Simulation summary

compound & system & functional & remark & workfunction [eV] \\
\hline
frohbergite (FeTe$_2$) & (001)-oriented surface, 5.8 Å film & GGA-PBEsol & doubtful & 4.70 \\